Simulation summary

When tetragonal BiI₂LuO₂ in P4mm is calculated with hybrid DFT (HSE06), the computed bandgap energy is 2.75 eV.
When LaNiAl2 in Pmma is calculated with DFT (r2SCAN), the net spin moment is 0.00 μB per atom.